Computed values

Sm3Fe5O12 (Ia-3d) / r2SCAN+U (remark: 4f levels left out; 4f moments left out) / linear pressure coefficient of E_g -8.5 meV/GPa / theoretical band gap volume deformation potential 1.39 eV / theoretical rate of change of the minimum vertical gap with the natural logarithm of volume 1.99 eV / logarithmic derivative of the magnetic moment with respect to volume 0.10 / incompressibility K 164 GPa
magnesium potassium phosphate (KMgPO4) (P2_1/c) / DFT (r2SCAN) / linear pressure coefficient of E_g 87.7 meV/GPa / theoretical band gap volume deformation potential -4.37 eV / theoretical rate of change of the minimum vertical gap with the natural logarithm of volume -4.72 eV / incompressibility K 49.8 GPa
CaSc2HfS6 (R3) / DFT (r2SCAN) / linear pressure coefficient of E_g -14.4 meV/GPa / theoretical band gap volume deformation potential 1.14 eV / theoretical rate of change of the minimum vertical gap with the natural logarithm of volume 1.14 eV / incompressibility K 79.2 GPa
Ti2Ni2GaBi (I-42d) / DFT (r2SCAN) / linear pressure coefficient of E_g 4.6 meV/GPa / theoretical band gap volume deformation potential -0.60 eV / theoretical rate of change of the minimum vertical gap with the natural logarithm of volume -0.60 eV / incompressibility K 131 GPa
Sr2AsN2 (C2/m) / DFT (r2SCAN) / linear pressure coefficient of E_g -62.1 meV/GPa / theoretical band gap volume deformation potential 1.90 eV / theoretical rate of change of the minimum vertical gap with the natural logarithm of volume 1.21 eV / logarithmic derivative of the magnetic moment with respect to volume 0.71 / incompressibility K 30.6 GPa
CaNiMoO(PO4)2 (Pnma) / r2SCAN+U / linear pressure coefficient of E_g -11.8 meV/GPa / theoretical band gap volume deformation potential 0.86 eV / theoretical rate of change of the minimum vertical gap with the natural logarithm of volume 0.88 eV / logarithmic derivative of the magnetic moment with respect to volume 0.10 / incompressibility K 72.5 GPa
LaZnInTe3 (Cmcm) / r2SCAN+rVV10 / linear pressure coefficient of E_g -149 meV/GPa / theoretical band gap volume deformation potential 3.58 eV / theoretical rate of change of the minimum vertical gap with the natural logarithm of volume 2.82 eV / incompressibility K 24.1 GPa
Sr3TiO5 (I4/mcm) / DFT (r2SCAN) / linear pressure coefficient of E_g -25.2 meV/GPa / theoretical band gap volume deformation potential 2.09 eV / theoretical rate of change of the minimum vertical gap with the natural logarithm of volume 1.87 eV / incompressibility K 82.9 GPa
SrMg3SiN4 (I4_1/a) / DFT (r2SCAN) / linear pressure coefficient of E_g 52.5 meV/GPa / theoretical band gap volume deformation potential -6.76 eV / theoretical rate of change of the minimum vertical gap with the natural logarithm of volume -7.13 eV / incompressibility K 129 GPa
Cs2S2O6 (P63mc) / DFT (r2SCAN) / linear pressure coefficient of E_g 94.2 meV/GPa / theoretical band gap volume deformation potential -1.23 eV / theoretical rate of change of the minimum vertical gap with the natural logarithm of volume -1.23 eV / incompressibility K 13.1 GPa; vs observed: Cs2S2O6 (hexagonal): bulk modulus = 14.97 GPa (293 K, adiabatic, Hill average of single-crystal constants, optical)
Nd2AlO3N (I4mm) / DFT (r2SCAN) (remark: 4f levels left out) / linear pressure coefficient of E_g -3.6 meV/GPa / theoretical band gap volume deformation potential 0.69 eV / theoretical rate of change of the minimum vertical gap with the natural logarithm of volume 0.99 eV / incompressibility K 191 GPa
Mn2SnV3(PO4)6 (P1) / r2SCAN+U / linear pressure coefficient of E_g -3.8 meV/GPa / theoretical band gap volume deformation potential 0.54 eV / theoretical rate of change of the minimum vertical gap with the natural logarithm of volume 0.52 eV / logarithmic derivative of the magnetic moment with respect to volume 0.13 / incompressibility K 142 GPa
CdZn3Se4 (P-4m2) / r2SCAN+rVV10 / linear pressure coefficient of E_g 54.1 meV/GPa / theoretical band gap volume deformation potential -3.47 eV / theoretical rate of change of the minimum vertical gap with the natural logarithm of volume -3.47 eV / incompressibility K 64.1 GPa
CrTiTaO6 (P4_2nm) / r2SCAN+U / linear pressure coefficient of E_g -6.8 meV/GPa / theoretical band gap volume deformation potential 1.60 eV / theoretical rate of change of the minimum vertical gap with the natural logarithm of volume 1.45 eV / logarithmic derivative of the magnetic moment with respect to volume 0.22 / incompressibility K 234 GPa
BaYCuSe3 (Cmcm) / r2SCAN+rVV10 / linear pressure coefficient of E_g -22.8 meV/GPa / theoretical band gap volume deformation potential 1.21 eV / theoretical rate of change of the minimum vertical gap with the natural logarithm of volume 0.07 eV / incompressibility K 52.9 GPa
V3Sb(PO4)6 (P1) / DFT (r2SCAN) / linear pressure coefficient of E_g -13.5 meV/GPa / theoretical band gap volume deformation potential 0.82 eV / theoretical rate of change of the minimum vertical gap with the natural logarithm of volume 0.77 eV / logarithmic derivative of the magnetic moment with respect to volume 0.17 / incompressibility K 61.1 GPa
C3H10CaCl2N2O4 (P-1) / r2SCAN+rVV10 / linear pressure coefficient of E_g 20.0 meV/GPa / theoretical band gap volume deformation potential -0.36 eV / theoretical rate of change of the minimum vertical gap with the natural logarithm of volume -0.67 eV / incompressibility K 18.2 GPa
FeIn(AsO4)2 (I-4m2) / r2SCAN+U / linear pressure coefficient of E_g 30.5 meV/GPa / theoretical band gap volume deformation potential -4.73 eV / theoretical rate of change of the minimum vertical gap with the natural logarithm of volume -4.72 eV / logarithmic derivative of the magnetic moment with respect to volume 0.04 / incompressibility K 155 GPa
LaGeS3 (P2_1/c) / DFT (r2SCAN) / linear pressure coefficient of E_g -15.3 meV/GPa / theoretical band gap volume deformation potential 0.72 eV / theoretical rate of change of the minimum vertical gap with the natural logarithm of volume -0.10 eV / incompressibility K 46.9 GPa
EuHCl (P4/nmm) / DFT (r2SCAN) / linear pressure coefficient of E_g -47.0 meV/GPa / theoretical band gap volume deformation potential 2.12 eV / theoretical rate of change of the minimum vertical gap with the natural logarithm of volume 2.10 eV / logarithmic derivative of the magnetic moment with respect to volume 0.00 / incompressibility K 45.2 GPa
TlCdI3 (Pnma) / r2SCAN+rVV10 / linear pressure coefficient of E_g -133 meV/GPa / theoretical band gap volume deformation potential 2.96 eV / theoretical rate of change of the minimum vertical gap with the natural logarithm of volume 2.37 eV / incompressibility K 22.3 GPa
Sr3GaRhO6 (R-3c) / DFT (r2SCAN) / linear pressure coefficient of E_g 43.9 meV/GPa / theoretical band gap volume deformation potential -5.54 eV / theoretical rate of change of the minimum vertical gap with the natural logarithm of volume -5.27 eV / incompressibility K 126 GPa
In2IrO6 (P4_2/mnm) / DFT (r2SCAN) / linear pressure coefficient of E_g -3.6 meV/GPa / theoretical band gap volume deformation potential 0.66 eV / theoretical rate of change of the minimum vertical gap with the natural logarithm of volume 0.85 eV / logarithmic derivative of the magnetic moment with respect to volume 1.02 / incompressibility K 187 GPa
Sr2SiSe2S2 (P2_1/m) / r2SCAN+rVV10 / linear pressure coefficient of E_g -68.4 meV/GPa / theoretical band gap volume deformation potential 2.76 eV / incompressibility K 40.4 GPa